Simulation summary

Calculations on diffusion of the Ge interstitial or interstitialcy along the Σ7 (321)[-111] symmetric tilt grain boundary in diamond-cubic Si (q = 0) with DD-PBE0 (remark: not checked against measurements) yield a segregation energy relative to the same defect in bulk Si (negative = favorable) of -2.47 eV.